Computed values

| Crystal | Case | Method | Remark | Dissociation energy at 0 K [eV] |
|---|---|---|---|---|
| the gas-phase dissociation Si(SiH3)Cl2 → SiCl2 + SiH3 | - | CCSD(T)//ωB97X-D3(BJ) | not checked against measurements | 1.50 |
| gas-phase dissociation Ta(NtBu)F3 → Ta(NtBu)F2 + F | - | B2GP-PLYP-D3(BJ)//ωB97X-D3(BJ) | not checked against measurements | 6.50 |
| the gas-phase dissociation Rh(Me-amd)(C2H4)2 → Rh(Me-amd)(C2H4) + C2H4 | Me-amd: N,N'-dimethylacetamidinato | PBE0-D3(BJ)//ωB97X-D3(BJ) | not checked against measurements | 1.63 |
| the gas-phase dissociation GaH3(PMe3) → GaH3 + PMe3 | - | B2GP-PLYP-D3(BJ)//ωB97X-D3(BJ) | not checked against measurements | 1.07 |
| gas-phase dissociation YCl2(SMe) → YCl(SMe) + Cl | - | r2SCAN-D4//ωB97X-D3(BJ) | not checked against measurements | 5.39 |
| dissociation of ClCO into CCl and O in the gas phase | - | ωB97M-V//ωB97X-D3(BJ) | not checked against measurements | 7.24 |
| the gas-phase dissociation GaF(OH) → GaF + OH | - | CCSD(T)//ωB97X-D3(BJ) | not checked against measurements | 1.90 |
| gas-phase dissociation SiF3(NEtMe) → SiF3 + NEtMe | - | r2SCAN-D4//ωB97X-D3(BJ) | not checked against measurements | 4.15 |
| gas-phase dissociation AlH(tBu) → AlH + tBu | - | CCSD(T)//ωB97X-D3(BJ) | not checked against measurements | 1.41 |
| gas-phase dissociation GaMeI2 → GaMeI + I | - | r2SCAN-D4//ωB97X-D3(BJ) | not checked against measurements | 3.05 |
| bond breaking in a free BaO molecule to give neutral Ba and O atoms | - | B2GP-PLYP-D3(BJ)//ωB97X-D3(BJ) | not checked against measurements | 5.55 |
| gas-phase dissociation SiMe(OMe) → Si(OMe) + CH3 | - | PBE0-D3(BJ)//ωB97X-D3(BJ) | not checked against measurements | 3.06 |
| the gas-phase dissociation NbBr → Nb + Br | - | r2SCAN-D4//ωB97X-D3(BJ) | not checked against measurements; includes a large, rough spin-orbit shift | 3.91 |
| the gas-phase dissociation RuBr(CO)3 → Ru(CO)3 + Br | - | ωB97M-V//ωB97X-D3(BJ) | not checked against measurements | 3.11 |
| gas-phase dissociation IrCp(PF3) → IrCp + PF3 | - | ωB97M-V//ωB97X-D3(BJ) | not checked against measurements; a ground state's spin is unsure | 2.75 |
| loss of SH from Ga(SH)₃ to give Ga(SH)₂ in the gas phase | - | ωB97M-V//ωB97X-D3(BJ) | not checked against measurements | 3.44 |